First-principles data

r2SCAN meta-GGA gives CuCrTeO6 (space group P42nm) a magnetic moment at the Cu site of -0.94 μB and a magnetic moment at the Cr site of 2.14 μB.
r²SCAN+U+rVV10 predicts that Ni(SO4)2 (space group C2/m) has a magnetic moment at the Ni site of 0.61 μB.
r2SCAN meta-GGA gives Y$_{12}$Co$_6$Cu (space group Im-3, no. 204) a magnetic moment at the Y site of -0.09 μB, a magnetic moment at the Co site of 0.91 μB and a magnetic moment at the Cu site of 0.18 μB.
r2SCAN meta-GGA predicts that Ag$_2$TiV$_2$Se$_6$ (space group C2/m, no. 12) has a magnetic moment at the Ti site of 0.15 μB and a magnetic moment at the V site of 1.88 μB.
r²SCAN+rVV10 gives NaPb$_2$CeTe$_4$ (space group P2/m, no. 10) a magnetic moment at the Ce site of 1.05 μB.
r²SCAN+U predicts that NiHfAsO$_6$ (space group P4$_2$nm, no. 102) has a magnetic moment at the Ni site of 1.18 μB.
r2SCAN meta-GGA gives Ti$_3$Mo (space group Fm-3m, no. 225) a magnetic moment at the Mo site of -0.51 μB.
r²SCAN+rVV10 predicts that TlCrGeTe$_3$ (space group P2$_1$/m, no. 11) has a magnetic moment at the Cr site of 3.16 μB.
r2SCAN meta-GGA predicts that Fe6Ni5Rh (space group Cmmm) has a magnetic moment at the Rh site of 0.66 μB.
r²SCAN+U gives RbMgMoF$_6$ (space group Imma, no. 74) a magnetic moment at the Mo site of 1.74 μB.
r2SCAN meta-GGA predicts that Ni$_8$RuPt$_2$ (space group P-1, no. 2) has a magnetic moment at the Ru site of 1.42 μB and a magnetic moment at the Pt site of 0.40 μB.
r2SCAN meta-GGA gives Eu$_6$PoO$_{12}$ (space group R-3, no. 148) a magnetic moment at the Eu site of 5.95 μB.
r²SCAN+U predicts that rhombohedral KAg2CeI6 (space group R-3, #148) has a magnetic moment at the Ce site of 1.03 μB.
r2SCAN meta-GGA gives ScNiRu$_2$C (space group P4/mmm, no. 123) a magnetic moment at the Sc site of -0.07 μB, a magnetic moment at the Ni site of 0.41 μB and a magnetic moment at the Ru site of 0.33 μB.
r²SCAN+rVV10 gives Ba$_2$MgRh (space group R3m, no. 160) a magnetic moment at the Rh site of 0.06 μB.
r2SCAN meta-GGA gives Cu$_6$MgOF$_{11}$ (space group P1, no. 1) a magnetic moment at the O site of 0.32 μB.
r2SCAN meta-GGA gives CaRu$_2$ (space group P6$_3$/mmc, no. 194) a magnetic moment at the Ca site of -0.04 μB.
r2SCAN meta-GGA predicts that MnCuAuZn (space group F-43m) has a magnetic moment at the Mn site of 4.00 μB, a magnetic moment at the Au site of 0.04 μB and a magnetic moment at the Zn site of -0.04 μB.
r2SCAN meta-GGA predicts that CsPd(SO$_4$)$_2$ (space group P-1, no. 2) has a magnetic moment at the Pd site of 0.37 μB.
r2SCAN meta-GGA gives NiCo2IrSe8 (space group P2/m) a magnetic moment at the Ni site of -1.13 μB and a magnetic moment at the Co site of 1.41 μB.
r2SCAN meta-GGA gives TlPuV2O8 (space group C2/m) a magnetic moment at the Pu site of 2.71 μB.
r2SCAN meta-GGA predicts that PaPuV$_2$O$_8$ (space group P1, no. 1) has a magnetic moment at the Pa site of 0.11 μB and a magnetic moment at the Pu site of 3.77 μB.
r²SCAN+U gives Rb$_3$VF$_6$ (space group P-1, no. 2) a magnetic moment at the V site of 1.54 μB.
r2SCAN meta-GGA predicts that Mn$_3$FeB$_4$ (space group Pm, no. 6) has a magnetic moment at the Fe site of 2.01 μB.